{"formula": "Ga3AlP4", "sg": "P-43m", "case": "Ni on Ga's site, an ordered alloy", "xc": "HSE06", "shortest Ni–P bond length, q = 0 [Å]": 2.28, "displacement of Ni from the lattice site in charge state 0 [Å]": 0.01, "shortest Ni–P bond length, q = -1 [Å]": 2.31, "displacement of Ni from the lattice site in charge state -1 [Å]": 0.13, "shortest Ni–P bond length, q = -2 [Å]": 2.28, "displacement of Ni from the lattice site in charge state -2 [Å]": 0.07}